According to HSE06 hybrid DFT, a (V_O + 2H) defect near the interface of HfO2 with the Si(001) substrate (6.5 Å into amorphous HfO2 from interface 1, the upper Si(001) face against HfO2) (remark: one site in one model; not checked against measurements) has a binding energy (positive if bound) relative to 2 separate atoms of interstitial H 6.9 Å into the amorphous HfO2 (Fermi level at the CBM of Si) of 1.78 eV.